Simulation summary

| Crystal | Space group | System | Functional | Remark | Isotropic ⁴⁵Sc hyperfine coupling constant A_iso [MHz] | Anisotropic hyperfine constant b of ⁴⁵Sc (A∥ = a + 2b) [MHz] |
|---|---|---|---|---|---|---|
| wurtzite GaN | P6_3mc, No. 186 | Sc-vacancy pair (ScGa–VN), charge +2, spin 1/2, about Cs symmetry, nucleus: Sc with 3 N at 2.02 to 2.05 Å, part of the defect and with the most spin | HSE06 hybrid DFT | transition-metal guests' couplings missed their lab check | 168 | 19.3 |
| m-ZrO2 | - | La-Sc pair (LaZr–ScZr), charge -1, spin 1/2, about C1 symmetry, nucleus: Sc with 7 O at 2.03 to 2.66 Å, part of the defect, 2.04 Å from the atom with the most spin | r2SCAN on HSE06 geometries | transition-metal guests' couplings missed their lab check; this charge is never the stable one | -11.8 | 0.82 |